Computed values

1. IrCo2AgAl4 (R-3m), (11-20) surface, 10.4 Å film: DFT (PBEsol) surface energy per unit area 1.67 J/m2
2. MnZn2N3 (Cmc21), (110) face, 9.4 Å film: HISS (remark: not the ground state) magnetic moment per atom 0.33 Bohr magnetons per atom
3. SrRu2O6 (P63/mcm), (10-11) face, 4.1 Å film: r2SCAN meta-GGA electron affinity 5.42 eV
4. Ca3MnN4 (Pmn21), point defect Sc_Ca (site 1 of 2), 1 in 12: r2SCAN meta-GGA lattice parameter along the a axis 7.293 Å, length of lattice vector b 6.511 Å, cell parameter along the c axis 5.118 Å, average distance from the impurity site to the 5 nearest atoms 2.258 Å, relative change in volume per atom -1.619 %